{"formula": "wurtzite ZnO", "sg": "P6_3mc, #186", "case": "(Cu_Zn–Mg_Zn) defect complex, charge +1, spin 1, about C1 symmetry, nucleus: Mg with 4 O at 1.95 to 1.97 Å, part of the defect, 3.29 Å from the atom with the most spin", "xc": "HSE06", "remark": "the isotropic part lacks core polarization", "magnesium-25 hyperfine interaction along the principal axis of weakest coupling [MHz]": 0.17, "intermediate-magnitude principal value of the ²⁵Mg hyperfine tensor [MHz]": 0.49, "²⁵Mg principal hyperfine coupling constant of largest magnitude [MHz]": 0.50}
{"formula": "B1 MgO", "case": "(B_Mg–Na_Mg) defect complex, charge +1, spin 1/2, about C1 symmetry, nucleus: Mg with 6 O at 2.05 to 2.15 Å, 2.15 Å from the atom with the most spin", "xc": "HSE06", "remark": "the isotropic part lacks core polarization", "magnesium-25 hyperfine interaction along the principal axis of weakest coupling [MHz]": 1.43, "intermediate-magnitude principal value of the ²⁵Mg hyperfine tensor [MHz]": 2.22, "²⁵Mg principal hyperfine coupling constant of largest magnitude [MHz]": 2.24}